DFT results

alpha-AlF3 (space group R-3c) / r2SCAN+rVV10//rev-vdW-DF2 (remark: not checked against measurements) / E_f -3.91 eV/atom; vs observed: formation enthalpy -1505 kJ/mol (298 K)
gas-phase dissociative ionization e⁻ + OEt → HCHO⁺ + CH3 + 2 e⁻, parent molecule: ethoxyl radical / r2SCAN-D4//ωB97X-D3(BJ) (remark: not checked against measurements; a structure keeps a stray imaginary mode) / minimum energy thermochemically required for the reaction at 0 K 11.21 eV
amorphous SiO₂ with 4.1 OH per 100 Å² of surface, reaction C5H13O3Si* + H* → C5H14O3Si at a full inhibitor layer of trimethoxy(propyl)silane (bound by Si(nPr)(OMe)3 + H* → SiC5H13O2* + CH4O; 2.8 per nm²), 1.45 nm² cell / HSE06-D3(BJ)//r2SCAN+rVV10 (remark: r2SCAN+rVV10 missed its lab check on layers' densities and losses; one patch of a glass that a learned potential made; the slab has a lower form) / ΔE_rxn (adsorbed products) 2.70 eV / reaction energy including product desorption 3.73 eV / energy of desorption of the volatile product 1.03 eV
nickel monosilicide (space group Pnma, #62), N at an interstitial site / PBEsol + defect scattering theory (remark: not checked against measurements) / average residual resistivity per at.% over crystal directions, dilute limit 21.4 μΩ cm per at.%
hydrogen interstitial (H_i) in amorphous In-Zn oxide with In:Zn = 5:1, 174-atom sample no. 6 / HSE06 + transition-state theory with r2SCAN prefactors (remark: a learned potential made the glass; the activation energy is too high, to judge by measurements) / E_a of defect diffusion in charge state +1, 100–400 °C 1.27 eV / log10 of the frequency factor D_0 for diffusion in cm²/s, charge +1, 100–400 °C -1.1
bare Si(100) p(2×2) surface with tilted dimers, N atom (bonded to 2 H and N) of intact adsorbed N2H4, coverage 0.85 per nm² / r2SCAN on r2SCAN+rVV10 geometries (remark: at best metastable, as a reacted form is lower; less sure, as electrons probably drifted into a level that the hole pulls down) / Bader charge on core-ionised N, counting the hole's positive charge -0.87 e / ΔN_Bader of the adsorbate (core-hole state minus ground state, overestimates charge transfer) 0.36
InAl7N8 (space group Cm), S on N's site, an ordered alloy, on the 2a site with 4 Al neighbours at a mean 1.94 Å / r²SCAN / number of unpaired spins in charge state +1 0.0 / number of unpaired spins in charge state 0 1
rock-salt magnesium oxide, substitutional Pd on the Mg site, in the growth that favours it most, with chemical potentials relative to the elements of 0 eV for Pd and -4.76 eV for Mg / r2SCAN with HSE06 band edges (remark: not checked against measurements) / formation energy at the VBM for charge state +2 -2.99 eV / formation energy at the VBM for charge state +1 -1.08 eV / formation energy at the VBM for charge state 0 1.35 eV / formation energy at the VBM for charge state -1 5.88 eV / formation energy at the VBM for charge state -2 11.83 eV / defect formation energy E^f for a mid-gap Fermi level 1.35 eV
polar orthorhombic (Pca21) ZrO2 with Ni on 9.38% of the cation sites and compensating vacancies on 4.69% of the O sites, stress-free, one quasi-random Zr29Ni3O61 cell / r²SCAN (remark: not checked against measurements) / Hill average of the bulk modulus, K_H 172 GPa / G_VRH 78 GPa
Hf₀.₅Zr₀.₅O₂-on-SiO₂ dielectric stack on the (001) surface of silicon, Si atom (bonded to 2 O at 1.62 to 1.65 Å and 2 Si at 2.38 to 2.40 Å; 0.3 Å into the Si from the Si/SiO2 interface at the channel's lower face) in a stack / PBEsol ΔSCF on HSE06 geometries (remark: atoms' shifts narrowly missed their lab check; one small model of the interface; the frozen core made Si's shifts 12% too large in test molecules) / Si 2p core-electron binding energy shift (ΔCEBE), with the average inside the silicon set to zero 1.64 eV / ΔE_B(Si 2p, initial state) relative to the Si interior mean 1.00 eV / final-state part of the Si 2p CLS (vs. Si interior mean) 0.64 eV
amorphous Si₃N₄, surface groups: 4.3 NH₂/nm² + 4.3 NH/nm², reaction NH2* + phenol → OPh* + NH3, 1.16 nm² cell, gas at 10 Pa / transition-state theory on HSE06-D3(BJ)//r2SCAN+rVV10 (remark: r2SCAN+rVV10 missed its lab check on sticking probabilities; its edge-sharing tetrahedra may be unusually reactive; one patch of a glass that a learned potential made; the slab has a lower form; with estimated vibrations) / log10 of the net rate per site in s⁻¹ at 150 °C, ignoring competing reactions -3.0 / log10 of the net rate per site in s⁻¹ at 250 °C, ignoring competing reactions -2.6 / log10 of the net rate per site in s⁻¹ at 350 °C, ignoring competing reactions -2.4 / log10 of the net rate per site in s⁻¹ at 450 °C, ignoring competing reactions -2.2
SiO₂/GaN(1-100) interface with a nearby nitrogen vacancy, 4.4 Å into the GaN from interface 2, at a site bonded to 4 Ga / HSE06 (remark: one site in one model) / total spin magnetization in charge state 0 1 μB / R_min(Ga-Ga) across the vacancy (charge 0) 2.85 Å / largest Hirshfeld-projected spin on any one atom, an Ga atom, charge state 0 0.16 μB